DFT results

At the rev-vdW-DF2 level, the decomposition of adsorbed cyclo[C(CH3)(SiH2)CHCHCHCH] into the adsorbates cyclo[C(CH3)(SiH)CHCHCHCH] and H on ScSi(010) terminated by Sc and Si (unit cell with c < a < b) shows a Si–H distance in the transition state, breaking bond of 2.46 angstrom, a ν_imag of the transition state (magnitude, slab frozen) of 376 cm-1, a net Bader charge on the adsorbate in the activated complex of -1.24 e and a ZPE correction to E_a,fwd of -0.12 eV. At the rev-vdW-DF2 level, the reaction SiH3N(C(CH3)(NCH(CH3)2))(CH(CH3)2)* → SiH2N(C(CH3)(NCH(CH3)2))(CH(CH3)2)* + H* on Ni/Si-terminated NiSi(010) (axes b < a < c) shows a Si–H distance in the transition state, breaking bond of 2.08 angstrom, a ν_imag of the transition state (magnitude, slab frozen) of 393 cm-1, a net Bader charge on the adsorbate in the activated complex of -1.09 e and a ZPE correction to E_a,fwd of -0.04 eV. At the rev-vdW-DF2 level, the SiH2CH3–H bond-breaking step SiH3CH3* → SiH2CH3* + H* on Si-terminated CoSi2(111) with 3.6 CO nm⁻² preadsorbed (lateral cell area: 1.12 nm²) shows a Si–H distance in the transition state, breaking bond of 1.75 angstrom, a ν_imag of the transition state (magnitude, slab frozen) of 580 cm-1, a net Bader charge on the adsorbate in the activated complex of -0.16 e and a ZPE correction to E_a,fwd of -0.07 eV. According to rev-vdW-DF2, the reaction SiH3CH3* → SiH2CH3* + H* on Si-terminated tetragonal MoSi2(112) precovered with 12.1 O per nm² (1.24 nm² cell) (remark: the layer has a lower arrangement that the search missed; the surface itself rearranges; may include a further rebuilding of the surface) has a Si–H distance in the transition state, breaking bond of 1.85 angstrom, a ν_imag of the transition state (magnitude, slab frozen) of 491 cm-1, a net Bader charge on the adsorbate in the activated complex of -0.23 e and a ZPE correction to E_a,fwd of -0.09 eV. At the rev-vdW-DF2 level, SiHCl3* → SiCl3* + H* on Co/Si-terminated CoSi(100) with 1.9 Cp/nm² preadsorbed (lateral cell area: 1.56 nm²) shows a Si–H distance in the transition state, breaking bond of 1.66 angstrom, a ν_imag of the transition state (magnitude, slab frozen) of 317 cm-1, a net Bader charge on the adsorbate in the activated complex of -0.36 e and a ZPE correction to E_a,fwd of -0.11 eV. According to rev-vdW-DF2, H scission step SiH3OC(CH3)(CHC(CH3)(O))* → SiH2OC(CH3)(CHC(CH3)(O))* + H* on the (100) facet of Ir (remark: it probably has a faster way to split; the saddle is mainly another motion than the bond's breaking) has a Si–H distance in the transition state, breaking bond of 1.49 angstrom, a ν_imag of the transition state (magnitude, slab frozen) of 31 cm-1, a net Bader charge on the adsorbate in the activated complex of -0.37 e and a ZPE correction to E_a,fwd of -0.01 eV. According to rev-vdW-DF2, the dissociation of adsorbed SiH3OCH3 into adsorbed SiH2OCH3 and adsorbed H on the Si-terminated (021) surface of ZrSi2 (c < a < b setting) has a Si–H distance in the transition state, breaking bond of 1.70 angstrom, a ν_imag of the transition state (magnitude, slab frozen) of 363 cm-1, a net Bader charge on the adsorbate in the activated complex of -0.50 e and a ZPE correction to E_a,fwd of -0.05 eV. According to rev-vdW-DF2, the splitting of surface-bound SiH3CH3 into adsorbed SiH2CH3 and one hydrogen adatom on the silicon-terminated (10-12) face of NbSi2 precovered with 16.3 fluorine atoms per square nanometer (lateral cell area: 1.53 nm²) (remark: the layer has a lower arrangement that the search missed; the surface itself rearranges; the layer rearranges into a higher form than its reference, and a lower one may exist; may include a further rebuilding of the surface) has a Si–H distance in the transition state, breaking bond of 2.05 angstrom, a ν_imag of the transition state (magnitude, slab frozen) of 386 cm-1, a net Bader charge on the adsorbate in the activated complex of -0.04 e and a ZPE correction to E_a,fwd of -0.03 eV. According to rev-vdW-DF2, the reaction SiH2Cl2* → SiHCl2* + H* on Si-terminated NiSi2(111) precovered with 5.2 CH2CHCH2 per nm² (1.15 nm² cell) (remark: the layer has a lower arrangement that the search missed; the barrier may be too high, as the path starts above the reactants' lowest state; the surface itself rearranges; the layer rearranges into a higher form than its reference, and a lower one may exist; the search may have missed a lower arrangement of the layer) has a Si–H distance in the transition state, breaking bond of 1.63 angstrom, a ν_imag of the transition state (magnitude, slab frozen) of 328 cm-1, a net Bader charge on the adsorbate in the activated complex of -0.33 e and a ZPE correction to E_a,fwd of -0.09 eV.